We ran r2SCAN+U on Ca$_3$FeAlZr$_2$SiO$_{12}$ [I$\bar{4}$2d] and found that its net magnetic moment μ is 0.00 μB per atom.
When Ba$_{12}$Sr$_4$Ti$_{15}$SiO$_{48}$ [Cm] is calculated with r2SCANh, the net magnetic moment μ is 0.00 μB per atom.
We ran r2SCAN+D4 on NbTe$_3$ [Cmcm] and found that its net magnetic moment μ is 0.00 μB per atom.
When Hg$_3$Te$_2$Se [Imm2] is calculated with r2SCAN+rVV10, the net magnetic moment μ is 0.00 μB per atom.
We ran PBEsol on ZrRuSi [P$\bar{6}$2m] and found that its net magnetic moment μ is 0.00 μB per atom.
When CdAl4Sb4S [Cm] is calculated with r²SCAN, the net magnetic moment μ is 0.00 μB per atom.
When YbPtSb [F-43m] is calculated with r2SCAN+rVV10 (remark: the magnetic order is undecided), the net magnetic moment μ is 0.00 μB per atom.
When Cs8Cd7In8MoF48 [Cm] is calculated with r²SCAN (remark: the magnetic order is undecided), the net magnetic moment μ is 0.04 μB per atom.
When CaBe2Ge2-type SrPd$_2$Sb$_2$ is calculated with r²SCAN, the net magnetic moment μ is 0.00 μB per atom.
When Zr$_3$RhS [Cmcm] is calculated with r²SCAN, the net magnetic moment μ is 0.00 μB per atom.
When HfWO4 [P2/c] is calculated with r²SCAN, the net magnetic moment μ is 0.00 μB per atom.
We ran r2SCAN+U on Pb$_5$Ti$_5$O$_{14}$ [P1] and found that its net magnetic moment μ is 0.00 μB per atom.
When CsBiMgSe3 [Cmcm] is calculated with r2SCAN+rVV10, the net magnetic moment μ is 0.00 μB per atom.
We ran HSE06 on InTa3O9 [P21/m] and found that its net magnetic moment μ is 0.00 μB per atom.
We ran r²SCAN on 10H-SiC [P3m1] and found that its net magnetic moment μ is 0.00 μB per atom.
We ran r²SCAN on FeAl (iron monoaluminide) [P4/mmm] and found that its net magnetic moment μ is 0.00 μB per atom.
When Ru$_3$Ga [P4/mmm] is calculated with r²SCAN, the net magnetic moment μ is 0.00 μB per atom.
When CePd2Ga2 [P4/nmm] is calculated with r²SCAN (remark: the magnetic order is undecided), the net magnetic moment μ is 0.23 μB per atom.
We ran r2SCAN+rVV10 on CaCdGa [C2/m] and found that its net magnetic moment μ is 0.00 μB per atom.
When Gd$_3$AlTa$_{12}$O$_{36}$ [Cm] is calculated with r²SCAN (remark: the magnetic order is undecided), the net magnetic moment μ is 0.13 μB per atom.
When TaVReS$_6$ [P1] is calculated with r2SCAN+rVV10, the net magnetic moment μ is 0.00 μB per atom.
We ran HSE06 on ilmenite FeTiO3 [R-3] and found that its net magnetic moment μ is 0.00 μB per atom.
We ran r2SCAN+rVV10 on Ag$_2$C$_6$H$_3$O$_4$SBr·H$_2$O [P2$_1$/c] and found that its net magnetic moment μ is 0.00 μB per atom.
We ran r2SCAN+rVV10 on ε-Hf$_3$N$_2$ and found that its net magnetic moment μ is 0.00 μB per atom.
When Sc$_2$AgGe$_2$ [P4/mbm] is calculated with r²SCAN, the net magnetic moment μ is 0.00 μB per atom.
When Zn$_2$SnSiN$_4$ [Pmn2$_1$] is calculated with HSE06, the net magnetic moment μ is 0.00 μB per atom.
When Tl$_2$Ti$_4$(AsO$_4$)(PO$_4$)$_5$ [C2] is calculated with HSE06, the net magnetic moment μ is 0.00 μB per atom.
When SrCoAsH [P4/nmm] is calculated with r²SCAN (remark: the magnetic order is undecided), the net magnetic moment μ is 0.14 μB per atom.
When TlSr$_2$La$_2$Ni$_2$O$_9$ [Fmm2] is calculated with r²SCAN, the net magnetic moment μ is 0.00 μB per atom.
We ran r²SCAN on SrCa$_2$BN$_3$ [P4/mmm] and found that its net magnetic moment μ is 0.00 μB per atom.
We ran r2SCAN+rVV10 on HgAsP [R3m] and found that its net magnetic moment μ is 0.00 μB per atom.
When Bi$_2$Ge$_2$S$_5$ [P$\bar{3}$m1] is calculated with r2SCAN+D4, the net magnetic moment μ is 0.00 μB per atom.